HfNi3 (space group P63/mmc), Sb substituting for Hf, 1 in 6 by DFT (PBE) => ΔE_sub 1.99 eV
Cd5BeS3Se3 (space group P3m1), P substituting for S (site 1 of 3), 1 in 12 by RPBE (remark: doubtful: it includes the strain energy of another functional's geometry) => ΔE_sub 2.03 eV
fluorite-type SrCl₂ (space group Fm-3m), substitutional S on the Cl site, 1-in-16 replacement by DFT (PBE) => ΔE_sub 3.39 eV
Cu2ScGaO4 (space group P-3m1), Cd substituting for Sc, 1 in 4 by PET-OMat-S (machine-learned potential) => ΔE_sub 6.97 eV
Pt₃Zn₃Al₂ (space group Pm), substitutional Pb on the Al site (12-fold site), 1-in-8 replacement by PET-OMAD-S (machine-learned potential) => ΔE_sub 2.94 eV
Heusler Co2MnSi (space group Fm-3m), In substituting for Si, 1 in 8 by r2SCAN meta-GGA (remark: doubtful: it includes the strain energy of another functional's geometry) => ΔE_sub 2.44 eV
W₂Mo₂SSe₇ (space group Pm), substitutional As on the Se site (site 5 of 7), 1-in-14 replacement by r2SCAN+D3(BJ) => ΔE_sub 1.56 eV
D023 HfAl₃, substitutional Sc on the Hf site, 1-in-10 replacement by r2SCAN+SOC (remark: doubtful: it includes the strain energy of another functional's geometry) => ΔE_sub -0.11 eV
Tl₂BiSbTe₄ (space group P-1), substitutional Zn on the Tl site, 1-in-8 replacement by PET-OMAD-S (machine-learned potential) => ΔE_sub 0.79 eV
PtNi₂CuAl₆ (space group P3m1), substitutional Cd on the Al site (next to 6 Ni), 1-in-18 replacement by DFT (PBEsol) (remark: doubtful) => ΔE_sub 1.40 eV
YSc₄GaN₆ (space group P2/m), substitutional C on the N site (site 2 of 4), 1-in-12 replacement by SevenNet-l3i5 (machine-learned potential) => ΔE_sub 2.98 eV
Cs₂LiIrC₆N₆ (space group Fm-3m), substitutional K on the Cs site, 1-in-4 replacement by DFT-LDA (remark: doubtful: it includes the strain energy of another functional's geometry) => ΔE_sub 0.81 eV
Mo₆SnS₈ (space group R-3), substitutional Cl on the S site (3-fold site), 1-in-16 replacement by DFT (PBE) => ΔE_sub -0.23 eV
P (space group Cmce), substitutional As atom, 1-in-24 replacement by r2SCAN+rVV10 (remark: doubtful: it includes the strain energy of another functional's geometry) => ΔE_sub 0.13 eV
NaLiNb2O6 (space group R3), Ba substituting for Na, 1 in 4 by PET-OMat-S (machine-learned potential) => ΔE_sub -1.18 eV
TiO₂ (space group I4/m), substitutional Hf on the Ti site, 1-in-12 replacement by PET-OMat-S (machine-learned potential) => ΔE_sub -1.21 eV
Zr₃NbC₄ (space group R-3m), substitutional B on the C site (next to 6 Zr), 1-in-16 replacement by r2SCAN meta-GGA => ΔE_sub 1.26 eV
Sn₄S₅Se₃ (space group Pm), substitutional Cl on the Se site (site 3 of 3), 1-in-6 replacement by SCAN (remark: doubtful: it includes the strain energy of another functional's geometry) => ΔE_sub -0.56 eV
hcp Tl, substitutional In atom, 1-in-36 replacement by PET-OMat-S (machine-learned potential) => ΔE_sub 0.04 eV
Al₂BAs₃ (space group P3m1), substitutional Ge on the B site (site 2 of 2), 1-in-6 replacement by r2SCAN meta-GGA => ΔE_sub -1.03 eV
rhombohedral BiFeO3 (space group R3c), Ti substituting for Fe, 1 in 6 by DFT (PBEsol) => ΔE_sub -4.80 eV
InGaS₂ (space group R3m), substitutional Pb on the In site, 1-in-7 replacement by PET-MAD-S 1.6 (machine-learned potential) (remark: doubtful: it includes the strain energy of another functional's geometry) => ΔE_sub 1.61 eV
rock-salt InP (space group Fm-3m), O substituting for P, 1 in 16 by SevenNet-0 (machine-learned potential) => ΔE_sub -1.82 eV
HfZrNbN3 (space group C2), Ta substituting for Zr, 1 in 5 by DFT (PBE) => ΔE_sub 1.64 eV
InGa₂N₃ (space group P3m1), substitutional Ge on the In site (site 2 of 2), 1-in-6 replacement by PET-OMAD-S (machine-learned potential) => ΔE_sub -1.02 eV
W₂MoSi₆ (space group Immm), substitutional Zn on the Si site (next to 1 Mo, 5 Si and 4 W), 1-in-18 replacement by PET-OMat-S (machine-learned potential) => ΔE_sub 1.13 eV
InGaAlP3 (space group P3m1), Cd substituting for In, 1 in 4 by PET-OMat-S (machine-learned potential) => ΔE_sub 0.80 eV
GeSb₂Se₂Te₂ (space group R3m), substitutional Sn on the Sb site (site 2 of 2), 1-in-8 replacement by AM05 (remark: doubtful: it includes the strain energy of another functional's geometry) => ΔE_sub -0.48 eV
GaAs (space group I-4m2), Te substituting for As, under -3% of biaxial strain in the (001) plane, 1 in 16 by DFT (PBEsol) (remark: doubtful) => ΔE_sub 1.09 eV
BiNb₂SbS₄ (space group P-3m1), substitutional Br on the S site (site 2 of 2), 1-in-16 replacement by SevenNet-l3i5 (machine-learned potential) => ΔE_sub 0.75 eV
RbNaH₂O₂ (space group Pm), substitutional N on the O site (5-fold site), 1 in every 12, with +1% equibiaxial strain parallel to (001) in the ordered crystal's frame by r2SCAN meta-GGA (remark: doubtful: it includes the strain energy of another functional's geometry) => ΔE_sub 4.67 eV
Nb₂CN (space group Imm2), substitutional Cl on the N site, 1-in-8 replacement by MACE-MPA-0 (machine-learned potential) => ΔE_sub 2.55 eV